ωB97M-V/SMD//B3LYP-D4 with 12 explicit outer waters predicts that Pd(NO3)(H2O)3+ + NO3- = Pd(NO3)2(H2O)2 + H2O (aqueous) (ligand, in any protonation state: nitrate) (remark: this method missed its lab check; the method's mean absolute error on like measurements is 2.5 log units) has a log10 of the stability constant at 25 °C of 2.0 and a standard reaction free energy ΔG° at 25 °C of -11.2 kJ/mol.
r2SCAN meta-GGA gives Cr solute atom at the [001] symmetric tilt Σ5 (210) grain boundary in face-centred cubic Rh (solute on the most highly compressed Rh site, 0.81 nm² of boundary per solute atom) (remark: this method missed its lab check) a segregation energy relative to a substitutional site in bulk Rh (negative = favorable segregation) of -0.02 eV.